DFT results

At the r2SCAN on r2SCAN+rVV10 geometries level, an F atom (bonded to W; F-W 1.86 Å) of intact adsorbed WF6 on hydroxyl-covered monoclinic HfO2(-111) with OH densities of 2.3 nm⁻² (terminal) and 2.3 nm⁻² (bridging) (surface concentration Γ = 0.76 nm⁻²) shows an atoms-in-molecules (AIM) charge on F in the ground state of -0.58 e, a final-state Bader charge of F, including the core-hole charge of 0.06 e and a screening electrons gained by the adsorbate with the core hole (Bader count, which overstates charge transfer) of 0.32.